* copper gallium fluoride Cu2GaF6 (space group Pnnm, #58), (100) face, outermost layer 2 F, subsurface F: r²SCAN work function Φ 5.8 eV
* Zr2Ru3Sb2 (space group R3m), (10-11) surface, ending in Sb over Ru, Zr, Ru, Sb and Ru: r²SCAN work function Φ 4.2 eV
* CaNi4Sn2 (space group I4/mcm), (110) surface, ending in 2 Ca over Sn: r²SCAN work function Φ 2.6 eV
* barium yttrium sulfide BaY2S3 (space group P-3m1, #164), (10-12) face, outermost layer S, subsurface Y: r²SCAN work function Φ 1.9 eV
* lanthanum copper oxide LaCu7O12 (space group Im-3, #204), (211) face, outermost layer O, subsurface LaCu (out of LaCu3), O, O and O: r²SCAN work function Φ 5.2 eV
* Ti4C3N (space group Pm-3m, #221), (210) face, outermost layer Ti2CN, subsurface Ti2C2: r²SCAN work function Φ 3.4 eV
* scandium hafnium nitride Sc2HfN2 (space group R-3m, #166), (10-11) face, outermost layer half a plane of Hf, subsurface Sc: r²SCAN work function Φ 3.4 eV
* ordered Zr0.5Ti0.5N (space group P4/mmm, #123), (100) face, outermost layer half a plane of ZrN, subsurface TiN: r²SCAN work function Φ 2.0 eV
* cobalt gold germanide Co2AuGe4 (space group R-3m, #166), (10-11) face, outermost layer Ge, subsurface Ge and Co: r²SCAN work function Φ 4.7 eV
* Ba5Sn3 intermetallic (space group I4/mcm, #140), (001) face, outermost layer Sn, subsurface 2 Ba: r²SCAN work function Φ 3.8 eV
* lutetium platinum silicide LuPt2Si2 (space group P4/nmm, #129), (100) face, outermost layer LuPt2Si2, subsurface LuPt2Si2: r²SCAN work function Φ 4.5 eV
* SrPdGe2Si (space group I4mm, #107), (001) face, outermost layer Sr, subsurface Si: r²SCAN work function Φ 2.3 eV
* chromium aluminum silicide Cr4Al13Si4 (space group F-43m, #216), (100) face, outermost layer Al, subsurface 2 Si: r²SCAN work function Φ 4.4 eV
* yttrium rhodium germanide Y4Rh9Ge5 (space group R-3m, #166), (10-14) face, outermost layer half a plane of Y, subsurface Y and RhGe: r²SCAN work function Φ 3.9 eV
* Hf4CN3 (space group Pm-3m), (110) surface, ending in half a plane of Hf2N2 over Hf2CN: r²SCAN work function Φ 2.4 eV
* Ho3Ag4Sn4 intermetallic (space group Immm, #71), (001) face, outermost layer half a plane of Ho, subsurface HoSn2: r²SCAN work function Φ 3.0 eV
* cobalt boride Co2B (space group I4/mcm, #140), (110) face, outermost layer Co, subsurface 2 B: r²SCAN work function Φ 4.4 eV
* Zr5Si3N (space group P63/mcm), (0001) surface, ending in Zr2N over Zr3Si3: r²SCAN work function Φ 2.6 eV
* manganese indium tin sulfide MnIn4SnS8 (space group R3m, #160), (0001) face, outermost layer Mn, subsurface In: r²SCAN work function Φ 3.9 eV
* Ta2CoAl3 intermetallic (space group R-3m, #166), (01-12) face, outermost layer Ta, subsurface CoAl: r²SCAN work function Φ 3.9 eV
* Cu2HgSnTeS3 (space group Cm, #8), (20-1) face, outermost layer HgS2, subsurface Sn: r²SCAN work function Φ 5.2 eV
* strontium platinum germanide Sr2PtGe (space group P2_1/m, #11), (10-1) face, outermost layer Sr, subsurface Sr and PtGe: r²SCAN work function Φ 1.8 eV
* Ca8In3 intermetallic (space group P-1, #2), (100) face, outermost layer Ca, subsurface Ca and 2 In: r²SCAN work function Φ 2.9 eV
* 4H-BaRuO3 (space group P6_3/mmc, #194), (10-10) face, outermost layer half a plane of Ba2O2, subsurface 2 O: r²SCAN work function Φ 2.7 eV
* praseodymium osmium boride PrOs4B4 (space group P4_2/n, #86), (110) face, outermost layer half a plane of Pr, subsurface B: r²SCAN work function Φ 3.1 eV
* BaPtTaO6 (space group P312), (10-11) surface, ending in 2 O over Pt: r²SCAN work function Φ 5.8 eV
* Nb2FeB2 (space group P4/mbm), (100) surface, ending in half a plane of Fe over B: r²SCAN work function Φ 4.3 eV
* Co8Zn intermetallic (space group I4/mmm, #139), (100) face, outermost layer Co2Zn, subsurface 3 Co: r²SCAN work function Φ 4.3 eV
* strontium copper ruthenium oxide Sr2CuRuO6 (space group I4/m, #87), (001) face, outermost layer CuRuO4, subsurface O: r²SCAN work function Φ 5.7 eV
* yttrium carbide Y2C3 (space group I-43d, #220), (110) face, outermost layer half a plane of C, subsurface C: r²SCAN work function Φ 3.5 eV
* Co2O(PO4) (space group I4_1/amd, #141), (103) face, outermost layer O, subsurface Co and O: r²SCAN work function Φ 6.2 eV
* TbCu4Au intermetallic (space group F-43m, #216), (100) face, outermost layer half a plane of Cu, subsurface Tb: r²SCAN work function Φ 3.7 eV